At the DFT-PBEsol level, a neutral Si vacancy (site 2 of 4) in ZrTiSi4 [Amm2] (30-atom cell) shows a density of states within about 0.4 eV of the Fermi level of 0.294 states/eV per atom. According to PBE0, Te-site P (PTe) in MgZn3S3Te [#156] (sublattice concentration 1/4) has a calculated gap between filled and empty levels of 0.000 eV.